compound, case, theory, remark, result
am-Al₂O₃ with a surface OH concentration of 7.2 per nm², "C atom (in a molecule with no bond to the surface; bonded to H and 2 C; one of 5 alike) of intact adsorbed PhSH, coverage = 0.90/nm2", HSE06 ΔSCF on r2SCAN+rVV10 geometries, "its lab check passed, but had no case like this; one small patch, and a learned potential made the glass; the surface is metastable, as it has a lower form", "core-level C 1s binding energy (from the vacuum level of the adsorbate-free surface, calibrated to one measured line) 290.14 eV"
bare AlN(10-10), "C atom (in C2H3O2; bonded to 2 O and C) of reacted acetic acid (split into C2H3O2 (on Al) and H (on N)), coverage 1.08 per nm²", r2SCAN ΔSCF on r2SCAN+rVV10 geometries, "its lab check passed, but had no case like this; other products may be lower; less sure, as electrons probably drifted into a level that the hole pulls down", "core-level C 1s binding energy (from the vacuum level of the adsorbate-free surface, calibrated to one measured line) 294.02 eV"
2×1-reconstructed Si(100) slab with both atoms of every dimer singly H-terminated, "C atom (in C8H11O2Si; bonded to H and 2 C; one of 5 alike) of the adsorbed product of the step Si-H* + SiPh(OMe)3 → Si-SiPh(OMe)2* + MeOH, coverage = 0.85/nm2", HSE06 ΔSCF on r2SCAN+rVV10 geometries, "its lab check passed, but had no case like this; the product may have lower forms; less sure, as electrons probably drifted into a level that the hole pulls down", "core-level C 1s binding energy (from the vacuum level of the adsorbate-free surface, calibrated to one measured line) 289.32 eV"
clean Mo(110), "C atom (bonded to H, 2 C and Mo; one of 6 alike) of intact adsorbed Mo(C6H6)2, coverage = 0.89/nm2", PBEsol ΔSCF on r2SCAN+rVV10 geometries, "its lab check passed, but had no case like this; partly dissociated, with a bond stretched by over 18%; at best metastable, as a reacted form is lower", "core-level C 1s binding energy (from the Fermi level, calibrated to one measured line) 284.70 eV"
"Ir(111), with a quarter layer of O in fcc hollows (2×2)", "C atom (in C2F3O2; bonded to 2 O and C) of reacted CF3COOH (split into C2F3O2 (on Ir) and H (on O)), coverage 0.98 per nm²", r2SCAN ΔSCF on r2SCAN+rVV10 geometries, "its lab check passed, but had no case like this; other products may be lower", "core-level C 1s binding energy (from the Fermi level, calibrated to one measured line) 287.39 eV"
"hydroxylated monoclinic HfO2(-111), with 2.3 terminal OH and 2.3 bridging OH per nm²", "C atom (bonded to 3 C) of intact adsorbed benzaldehyde, coverage 0.76 per nm²", HSE06 ΔSCF on r2SCAN+rVV10 geometries, "its lab check passed, but had no case like this", "core-level C 1s binding energy (from the vacuum level of the adsorbate-free surface, calibrated to one measured line) 290.90 eV"
clean W(110), "C atom (bonded to H and 2 C, and to W of the surface) of intact adsorbed Ru(EtCp)2, coverage = 0.88/nm2", RPBE ΔSCF on r2SCAN+rVV10 geometries, "its lab check passed, but had no case like this; partly dissociated, with a bond stretched by over 18%", "core-level C 1s binding energy (from the Fermi level, calibrated to one measured line) 283.85 eV"
a-SiO₂ (4.1 Si-CH₃/nm²), "surface C atom (bonded to 2 H, and to 2 O of the adsorbate; 0.7 Å below the adsorbate-free surface's top heavy atom) beside reacted O3 (split into CH3O (with CH3 from the slab, with no bond to the surface) and O2 (on C and Si)), coverage = 0.69/nm2", HSE06 ΔSCF on r2SCAN+rVV10 geometries, "its lab check passed, but had no case like this; one small patch, and a learned potential made the glass; other products may be lower", "core-level C 1s binding energy (from the vacuum level of the adsorbate-free surface, calibrated to one measured line) 292.92 eV"
clean Ru(0001), "C atom (in CH3Ga; bonded to 3 H and Ga) of reacted GaMe3 (split into CH3Ga (on Ru) and 2 × CH3 (on Ru)), coverage = 0.99/nm2", RPBE ΔSCF on r2SCAN+rVV10 geometries, "its lab check passed, but had no case like this; other products may be lower", "core-level C 1s binding energy (from the Fermi level, calibrated to one measured line) 283.80 eV"
clean RuAl(110), "C atom (bonded to 2 H and 2 C; one of 2 alike) of intact adsorbed tricarbonyl(1,3-cyclohexadiene)ruthenium, coverage = 1.00/nm2", r2SCAN ΔSCF on r2SCAN+rVV10 geometries, "its lab check passed, but had no case like this; a charge-transfer final state, so the main line may lie higher", "core-level C 1s binding energy (from the Fermi level, calibrated to one measured line) 284.60 eV"
bare a-InGaZnO₄, "C atom (bonded to 2 H and C, and to Ga of the surface) of intact adsorbed C2H4, coverage = 0.86/nm2", PBEsol ΔSCF on r2SCAN+rVV10 geometries, "its lab check passed, but had no case like this; one small patch, and a learned potential made the glass; a bond of the surface opens", "core-level C 1s binding energy (from the vacuum level of the adsorbate-free surface, calibrated to one measured line) 289.59 eV"
bare (001) surface of C54-TiSi₂, "C atom (in C4H10N; bonded to 3 H and C, and to Ti of the surface) of reacted Ta(NtBu)(NEt2)3 (split into C12H29N3Ta (on Si and Ti) and C4H10N (on Si and Ti)), coverage = 0.64/nm2", PBEsol ΔSCF on r2SCAN+rVV10 geometries, "its lab check passed, but had no case like this; the thin slab distorts; the surface is metastable, as it has a lower form; other products may be lower", "core-level C 1s binding energy (from the Fermi level, calibrated to one measured line) 285.25 eV"
"bare CoSi2(111), ending in a Si-Co-Si trilayer", "C atom (bonded to 3 H and C; one of 4 alike) of intact adsorbed Zr(NEtMe)4, coverage 0.91 per nm²", PBEsol ΔSCF on r2SCAN+rVV10 geometries, "its lab check passed, but had no case like this", "core-level C 1s binding energy (from the Fermi level, calibrated to one measured line) 285.06 eV"
"clean (010)-oriented NiSi surface (Pnma convention, b shorter than a and c)", "C atom (bonded to 3 H and C; one of 2 alike) of intact adsorbed acetylacetone (enol), coverage = 0.89/nm2", PBEsol ΔSCF on r2SCAN+rVV10 geometries, "its lab check passed, but had no case like this; the thin slab distorts; the surface is metastable, as it has a lower form", "core-level C 1s binding energy (from the Fermi level, calibrated to one measured line) 285.09 eV"
bare NiAl(110), "C atom (bonded to O and 2 C, and to Ni of the surface; one of 2 alike) of intact adsorbed hexafluoroacetylacetone (enol), coverage 1.08 per nm²", RPBE ΔSCF on r2SCAN+rVV10 geometries, "its lab check passed, but had no case like this", "core-level C 1s binding energy (from the Fermi level, calibrated to one measured line) 285.85 eV"
"Si₀.₅Ge₀.₅(100) with OH and H coadsorbed at the Si and Ge sites, respectively, of every dimer, on alternate sides of the row", "C atom (in C5H8O2; bonded to 3 H and C; one of 2 alike) of reacted acetylacetone (enol) (inserted into a surface Ge-Si bond), coverage = 0.82/nm2", HSE06 ΔSCF on r2SCAN+rVV10 geometries, one random arrangement of the alloy; other products may be lower, "core-level C 1s binding energy (from the vacuum level of the adsorbate-free surface, calibrated to one measured line) 288.87 eV"